| formula | case | theory | remark | Br 3d5/2 XPS chemical shift referenced to Br bonded to B in the free BBr3 molecule after addition of the adsorbate-free surface's work function [eV] |
|---|---|---|---|---|
| bare Cu(111) | Br atom (bonded to 3 Cu of the surface) of reacted BBr3 (split into BBr2 (on Cu) and Br (on Cu)), coverage 1.14 per nm² | RPBE ΔSCF on r2SCAN+rVV10 geometries | not checked against measurements; other products may be lower | -3.23 |